Simulation summary

Q: What does r²SCAN give for 3C-SiC (F-43m) with Sn on 3.12% of the C sites (1.5×10²¹ cm⁻³) (periodic array of neutral dopants, at the undoped r2SCAN lattice, no spin-orbit coupling) (remark: not checked against measurements; the valence band edge is ill-defined)?
A: The calculated mean energy of the Sn p level in the gap (above the valence band edge) is 0.71 eV, the calculated bottom of the Sn p level in the gap (above the valence band edge) is 0.33 eV, the calculated top of the Sn p level in the gap (above the valence band edge) is 1.00 eV, the fractional occupation of the Sn p impurity level within the gap is 100 % and the share on Sn of the Sn p level in the gap is 33 %.